rSCAN run on Ta3Al4 [Immm] finished: density of states within about 0.2 eV of the Fermi level = 0.469 states/eV per atom
r2SCAN run on TiAu2 [I4/mmm], (110) biaxial strain, ε = -0.75% finished: density of states within about 0.2 eV of the Fermi level = 0.457 states/eV per atom, mean Fermi velocity = 3.208 10⁵ m/s, spin polarisation near the Fermi level = 45.35 %, largest spin moment on one atom = 0.417 μB, energy relative to the unstrained cell = 2.225 meV/atom, mean in-plane stress, positive in tension = -2.720 GPa
r2SCAN run on NbCu8 [I4/mmm], lattice parameters set to NbRh8 values finished: density of states within about 0.2 eV of the Fermi level = 0.681 states/eV per atom
r2SCAN run on Al3N2As [I-4m2] finished: density of states within about 0.2 eV of the Fermi level = 0.047 states/eV per atom
MS1 run on VFeCoGa [F-43m], +0.8% uniaxial strain along [001] finished: density of states within about 0.2 eV of the Fermi level = 0.493 states/eV per atom, mean Fermi velocity = 2.063 10⁵ m/s, spin polarisation near the Fermi level = 99.30 %, largest spin moment on one atom = 0.809 μB, energy relative to the unstrained cell = 0.137 meV/atom, uniaxial stress, positive in tension = 0.457 GPa
PBEsol run on Ni2Ag2In5Bi [P3m1], +3% equibiaxial strain in (0001), other strain components zero finished: density of states within about 0.2 eV of the Fermi level = 0.491 states/eV per atom, energy relative to the unstrained cell = 19.65 meV/atom, mean in-plane stress, positive in tension = 4.660 GPa
r2SCAN run on ordered Ti1.5Hf1.5V [Immm] finished: density of states within about 0.2 eV of the Fermi level = 1.828 states/eV per atom
rVV10 run on ZrSnPtSe6 [P3m1], (0001) biaxial strain, ε = +1% finished: density of states within about 0.2 eV of the Fermi level = 0.155 states/eV per atom, energy relative to the unstrained cell = 1.915 meV/atom, mean in-plane stress, positive in tension = 1.214 GPa
HSE06+D3(BJ) run on NbPt2S4Se2 [C2/m] finished: density of states within about 0.2 eV of the Fermi level = 0.231 states/eV per atom
PBEsol run on HfRhIn5 [P4/mmm], pressure: 2 GPa finished: density of states within about 0.2 eV of the Fermi level = 0.408 states/eV per atom
MGGAC run on Co6N [P-31m], spins ferromagnetic finished: density of states within about 0.2 eV of the Fermi level = 0.825 states/eV per atom, spin polarisation near the Fermi level = -56.33 %, largest spin moment on one atom = 1.926 μB
SCAN+rVV10 run on Zr2AuAl [I4/mmm] finished: density of states within about 0.2 eV of the Fermi level = 0.879 states/eV per atom, mean Fermi velocity = 4.176 10⁵ m/s
r2SCAN run on TiCo2PtSi5 [P3m1] finished: density of states within about 0.2 eV of the Fermi level = 0.426 states/eV per atom
PBEsol+SOC run on Ba2FeBiO6 [Fm-3m] (remark: not the ground state) finished: density of states within about 0.2 eV of the Fermi level = 0.234 states/eV per atom, largest spin moment on one atom = 2.551 μB, largest orbital moment on one atom, in size = 0.027 μB
HSE06 run on MoPd4 [R-3m] finished: density of states within about 0.2 eV of the Fermi level = 0.770 states/eV per atom, shear modulus (Hill average) = 45.46 GPa, Young's modulus (Hill average) = 126.8 GPa, elastic constant C11 = 280.7 GPa, elastic constant C12 = 217.9 GPa, elastic constant C13 = 115.3 GPa
PBEsol run on Ti2Ta5 [R-3m] finished: density of states within about 0.2 eV of the Fermi level = 1.642 states/eV per atom
PBEsol+SOC run on Lu2SnO [P4/nmm] finished: density of states within about 0.2 eV of the Fermi level = 0.164 states/eV per atom
optPBE-vdW run on Cu2InBi [P4mm], lattice parameters set to Ni2InBi values finished: density of states within about 0.2 eV of the Fermi level = 0.350 states/eV per atom, mean Fermi velocity = 9.481 10⁵ m/s
LAK run on Hf3Ru4Sb [R-3m] finished: density of states within about 0.2 eV of the Fermi level = 0.826 states/eV per atom
r2SCAN+SOC run on WC2 [R-3m], on the lattice of WB2 finished: density of states within about 0.2 eV of the Fermi level = 0.328 states/eV per atom, mean Fermi velocity = 7.422 10⁵ m/s
WC run on CrS [P63/mmc] finished: density of states within about 0.2 eV of the Fermi level = 0.645 states/eV per atom, mean Fermi velocity = 3.174 10⁵ m/s, largest spin moment on one atom = 2.356 μB; vs experimental value: CrS (monoclinic, C2/c): ordered moment 3.4 μB (for Cr, neutron diffraction)
WC run on molybdenum mononitride (MoN) [F-43m] finished: density of states within about 0.2 eV of the Fermi level = 1.082 states/eV per atom, mean Fermi velocity = 3.679 10⁵ m/s
HSE06+D3(BJ) run on rock-salt mercury(II) sulfide finished: density of states within about 0.2 eV of the Fermi level = 0.307 states/eV per atom, mean Fermi velocity = 5.774 10⁵ m/s, energy relative to the P3221 structure = 146.7 meV/atom
HSE03 run on ZrSb [P213] finished: density of states within about 0.2 eV of the Fermi level = 0.354 states/eV per atom, shear modulus (Hill average) = 66.38 GPa, Young's modulus (Hill average) = 166.8 GPa, elastic constant C11 = 227.6 GPa, elastic constant C12 = 57.42 GPa, elastic constant C44 = 56.18 GPa